Computed values

Calculations on Zr2NbC2 in C2/m with DFT (r2SCAN) yield a phonon-limited resistivity at 300 K along the most conductive direction (r2SCAN, with any spin-orbit correction) of 32.48 μΩ-cm. Calculations on Ti2NbC3 in Immm (spin-orbit: if heavy) with DFT (r2SCAN) yield a phonon-limited resistivity at 300 K along the most conductive direction (r2SCAN, with any spin-orbit correction) of 16.65 μΩ-cm, a maximum-to-minimum directional resistivity ratio from r2SCAN with any spin-orbit coupling correction of 1.25, a ρ_ph(77 K) from Ziman's formula (r2SCAN, with any SOC correction) of 1.10 μΩ-cm, a phonon-limited TCR at 300 K (r2SCAN, including any SOC correction) of 0.490 % per K, a τ_Drude (300 K, r2SCAN, SOC-corrected where applicable) of 9.4 fs and an unscreened free-carrier plasma energy (r2SCAN meta-GGA, any SOC correction included) of 5.41 eV. Calculations on Y2RhGe in Amm2 (spin-orbit: if heavy) with DFT (r2SCAN) yield a phonon-limited resistivity at 300 K along the most conductive direction (r2SCAN, with any spin-orbit correction) of 52.64 μΩ-cm, a maximum-to-minimum directional resistivity ratio from r2SCAN with any spin-orbit coupling correction of 2.36, a resistivity due to phonon scattering at 77 K, calculated with Ziman's formula of 13.35 μΩ-cm, a phonon-limited TCR at 300 K (r2SCAN, including any SOC correction) of 0.348 % per K, a τ_Drude (300 K, r2SCAN, SOC-corrected where applicable) of 7.7 fs and an unscreened free-carrier plasma energy (r2SCAN meta-GGA, any SOC correction included) of 3.06 eV. Calculations on ZrCu2Cd in Fm-3m with DFT (r2SCAN) yield a phonon-limited resistivity at 300 K along the most conductive direction (r2SCAN, with any spin-orbit correction) of 16.56 μΩ-cm. Calculations on NaBaSi in Cmcm with DFT (r2SCAN) yield a phonon-limited resistivity at 300 K along the most conductive direction (r2SCAN, with any spin-orbit correction) of 15.42 μΩ-cm. Calculations on Pd8GaGe2 in Immm with DFT (r2SCAN) yield a phonon-limited resistivity at 300 K along the most conductive direction (r2SCAN, with any spin-orbit correction) of 13.21 μΩ-cm. Calculations on Zr2Ti2N3 in C2/m with DFT (r2SCAN) yield a phonon-limited resistivity at 300 K along the most conductive direction (r2SCAN, with any spin-orbit correction) of 31.52 μΩ-cm. With DFT (r2SCAN), we obtain for LiTiPd6 in Fm-3m (spin-orbit: if heavy) a phonon-limited resistivity at 300 K along the most conductive direction (r2SCAN, with any spin-orbit correction) of 22.41 μΩ-cm, a maximum-to-minimum directional resistivity ratio from r2SCAN with any spin-orbit coupling correction of 1.00, a resistivity due to phonon scattering at 77 K, calculated with Ziman's formula of 4.20 μΩ-cm, a phonon-limited TCR at 300 K (r2SCAN, including any SOC correction) of 0.351 % per K, a τ_Drude (300 K, r2SCAN, SOC-corrected where applicable) of 9.7 fs and an unscreened free-carrier plasma energy (r2SCAN meta-GGA, any SOC correction included) of 4.73 eV. Calculations on Pr2C2H in P21/m (spin-orbit: if heavy) with DFT (r2SCAN) yield a phonon-limited resistivity at 300 K along the most conductive direction (r2SCAN, with any spin-orbit correction) of 20.84 μΩ-cm, a maximum-to-minimum directional resistivity ratio from r2SCAN with any spin-orbit coupling correction of 5.90, a resistivity due to phonon scattering at 77 K, calculated with Ziman's formula of 5.21 μΩ-cm, a phonon-limited TCR at 300 K (r2SCAN, including any SOC correction) of 0.419 % per K, a τ_Drude (300 K, r2SCAN, SOC-corrected where applicable) of 7.7 fs and an unscreened free-carrier plasma energy (r2SCAN meta-GGA, any SOC correction included) of 4.00 eV. With DFT (r2SCAN), we obtain for Ba5Ag6 in Cmmm a phonon-limited resistivity at 300 K along the most conductive direction (r2SCAN, with any spin-orbit correction) of 31.88 μΩ-cm. Calculations on TiGeSi in Cmcm (spin-orbit: if heavy) with DFT (r2SCAN) yield a phonon-limited resistivity at 300 K along the most conductive direction (r2SCAN, with any spin-orbit correction) of 17.31 μΩ-cm, a maximum-to-minimum directional resistivity ratio from r2SCAN with any spin-orbit coupling correction of 2.85, a ρ_ph(77 K) from Ziman's formula (r2SCAN, with any SOC correction) of 2.05 μΩ-cm, a temperature coefficient of the phonon-limited resistivity at 300 K of 0.403 % per K, a τ_Drude (300 K, r2SCAN, SOC-corrected where applicable) of 19.9 fs and an unscreened free-carrier plasma energy (r2SCAN meta-GGA, any SOC correction included) of 3.27 eV. Calculations on EuGe2-type CaSi2 with DFT (r2SCAN) yield a phonon-limited resistivity at 300 K along the most conductive direction (r2SCAN, with any spin-orbit correction) of 20.42 μΩ-cm. With DFT (r2SCAN), we obtain for Tc4Al3 in I4/mmm a phonon-limited resistivity at 300 K along the most conductive direction (r2SCAN, with any spin-orbit correction) of 16.79 μΩ-cm. Calculations on Ti4CO in I-4m2 (spin-orbit: if heavy) with DFT (r2SCAN) yield a phonon-limited resistivity at 300 K along the most conductive direction (r2SCAN, with any spin-orbit correction) of 59.47 μΩ-cm, a maximum-to-minimum directional resistivity ratio from r2SCAN with any spin-orbit coupling correction of 1.30, a ρ_ph(77 K) from Ziman's formula (r2SCAN, with any SOC correction) of 8.17 μΩ-cm, a phonon-limited TCR at 300 K (r2SCAN, including any SOC correction) of 0.403 % per K, a τ_Drude (300 K, r2SCAN, SOC-corrected where applicable) of 10.1 fs and a Drude plasma frequency calculated with r2SCAN of 2.74 eV. With DFT (r2SCAN), we obtain for Mg2ScO3 in Immm a phonon-limited resistivity at 300 K along the most conductive direction (r2SCAN, with any spin-orbit correction) of 25.68 μΩ-cm. Calculations on Ho3RuC4 in C2/m (spin-orbit: if heavy) with DFT (r2SCAN) yield a phonon-limited resistivity at 300 K along the most conductive direction (r2SCAN, with any spin-orbit correction) of 47.27 μΩ-cm, a maximum-to-minimum directional resistivity ratio from r2SCAN with any spin-orbit coupling correction of 2.42, a ρ_ph(77 K) from Ziman's formula (r2SCAN, with any SOC correction) of 8.33 μΩ-cm, a phonon-limited TCR at 300 K (r2SCAN, including any SOC correction) of 0.420 % per K, a Drude relaxation time at 300 K of 7.63 fs and a Drude plasma frequency calculated with r2SCAN of 3.12 eV. Calculations on YPdZn in Pnma with DFT (r2SCAN) yield a phonon-limited resistivity at 300 K along the most conductive direction (r2SCAN, with any spin-orbit correction) of 18.11 μΩ-cm. With DFT (r2SCAN), we obtain for SrAg in Pnma a phonon-limited resistivity at 300 K along the most conductive direction (r2SCAN, with any spin-orbit correction) of 14.96 μΩ-cm. With DFT (r2SCAN), we obtain for La4B2N5 in C2/m a phonon-limited resistivity at 300 K along the most conductive direction (r2SCAN, with any spin-orbit correction) of 26.89 μΩ-cm. With DFT (r2SCAN), we obtain for Ti6ON2 in Pnnm (spin-orbit: if heavy) a phonon-limited resistivity at 300 K along the most conductive direction (r2SCAN, with any spin-orbit correction) of 19.12 μΩ-cm, a maximum-to-minimum directional resistivity ratio from r2SCAN with any spin-orbit coupling correction of 2.58, a ρ_ph(77 K) from Ziman's formula (r2SCAN, with any SOC correction) of 2.14 μΩ-cm, a phonon-limited TCR at 300 K (r2SCAN, including any SOC correction) of 0.447 % per K, a τ_Drude (300 K, r2SCAN, SOC-corrected where applicable) of 16.8 fs and an unscreened free-carrier plasma energy (r2SCAN meta-GGA, any SOC correction included) of 3.04 eV. With DFT (r2SCAN), we obtain for Ni2AlGe3 in C2221 a phonon-limited resistivity at 300 K along the most conductive direction (r2SCAN, with any spin-orbit correction) of 9.89 μΩ-cm. Calculations on La2Pd4GaGe3 in P-4m2 with DFT (r2SCAN) yield a phonon-limited resistivity at 300 K along the most conductive direction (r2SCAN, with any spin-orbit correction) of 43.00 μΩ-cm. With DFT (r2SCAN), we obtain for La3AgO in Cmcm a phonon-limited resistivity at 300 K along the most conductive direction (r2SCAN, with any spin-orbit correction) of 107.11 μΩ-cm. With DFT (r2SCAN), we obtain for ZrNbNi6 in P-6m2 a phonon-limited resistivity at 300 K along the most conductive direction (r2SCAN, with any spin-orbit correction) of 26.03 μΩ-cm.